- cadmium beryllium sulfide (Cd3BeS4) (space group P-43m, no. 215): r2SCAN meta-GGA (remark: signs depend on the cell's orientation) ionic contribution to the Pockels coefficient r41 -0.88 pm/V
- aluminum titanium vanadium oxide (AlTi2VO6) (space group P1, no. 1): r²SCAN+U phonon cutoff frequency 719 1/cm, ωLO,max at Γ 719 1/cm, average phonon wavenumber 396 1/cm, Debye temperature from the mean phonon frequency 760 K, largest frequency gap in the phonon band structure 12 1/cm, phonon zero-point energy EZP 73.7 meV per atom
- zirconium vanadium selenide (ZrV2Se4) (space group Cm, no. 8): r²SCAN and PBEsol+U electronic contribution to the dielectric constant 13.5, ionic permittivity 5.54, index of refraction (n) 3.68, Δn 0.398, optical reflectivity at photon energies below Eg 0.328, electronic polarizability 28.5 Å³ per formula unit
- magnesium cadmium zinc oxide (Mg6CdZnO8) (space group P4/mmm, no. 123), temperature: 300 K: r2SCAN meta-GGA phonon frequency at which cumulative κ_lat reaches 50% of the total 65 1/cm, phonon frequency at which cumulative κ_lat reaches 90% of the total 277 1/cm
- tantalum telluride (Ta2Te3) (space group C2/m, no. 12): r²SCAN+rVV10 electronic density of states N(EF) with SO coupling 0.35 per eV per atom
- Li2EuSiO4 (space group P3121, no. 152): r2SCAN meta-GGA average phonon wavenumber 425 1/cm, Debye temperature from the mean phonon frequency 815 K, largest frequency gap in the phonon band structure 218 1/cm, phonon zero-point energy EZP 79.0 meV per atom, isochoric specific heat capacity (298 K) 0.544 J/(g K)
- RbSb2(PO4)(SO4)2 (space group P-1, no. 2), p-type carriers: HSE06 with spin–orbit coupling absolute Seebeck coefficient S(T = 600 K) at doping level N = 1e+18 cm⁻³ 750 uV/K, absolute Seebeck coefficient S(T = 600 K) at doping level N = 1e+19 cm⁻³ 551 uV/K, absolute Seebeck coefficient S(T = 600 K) at doping level N = 1e+20 cm⁻³ 352 uV/K, absolute Seebeck coefficient S(T = 600 K) at doping level N = 1e+21 cm⁻³ 151 uV/K
- InVO4 (space group Pnc2): r2SCAN meta-GGA √⟨u²⟩ per Cartesian component for In at 298 K 0.069 Å, √⟨u²⟩ per Cartesian component for V at 298 K 0.071 Å, √⟨u²⟩ per Cartesian component for O at 298 K 0.086 Å
- SnGeO3 (space group R-3): r²SCAN+rVV10 wavenumber shift per unit pressure of the highest-lying mode 4.9 cm-1/GPa, Grueneisen coefficient of the highest-lying vibrational mode 0.18, min. Grüneisen γ (modes ≥ 50 cm-1) -0.25, bulk modulus 26 GPa
- barium strontium ruthenium oxide (BaSrRu2O8) (space group R-3, no. 148): r2SCAN meta-GGA (remark: has imaginary modes) most negative phonon frequency -34 1/cm, phonon cutoff frequency 851 1/cm
- SrCaLaSbO6 (space group Pc, no. 7), n-type carriers: r²SCAN with spin–orbit coupling absolute Seebeck coefficient S(T = 600 K) at doping level N = 1e+18 cm⁻³ -532 uV/K, absolute Seebeck coefficient S(T = 600 K) at doping level N = 1e+19 cm⁻³ -336 uV/K, absolute Seebeck coefficient S(T = 600 K) at doping level N = 1e+20 cm⁻³ -158 uV/K, absolute Seebeck coefficient S(T = 600 K) at doping level N = 1e+21 cm⁻³ -63 uV/K
- Nb-Be compound Nb2Be17 (space group R-3m, no. 166), p-type carriers: r²SCAN with spin–orbit coupling (remark: The undoped crystal's own electrons and holes change the coefficient by 10 μV/K or more up to 10²¹ per cm³ at 300 K, up to 10²¹ at 600 K and up to 10²¹ at 900 K, and the second set's often at heavier doping and lower temperature too. Those values hang on the overlap, and on giving electrons and holes the same relaxation time) maximum power factor per unit relaxation time (PF/τ) at room temperature 0.74 ×10¹⁰ W/(m K² s), maximum power factor per unit relaxation time (PF/τ) at 600 K 2.5 ×10¹⁰ W/(m K² s), maximum power factor per unit relaxation time (PF/τ) at 900 K 4.4 ×10¹⁰ W/(m K² s)